Calculated properties

monoclinic SnSi2GeO8 (C2)
functional: PBE+D3
remark: doubtful: it includes the strain energy of another functional's geometry
mixing enthalpy with respect to C2 SnSi3O8 and C2 SnGe3O8: 12.08 meV/atom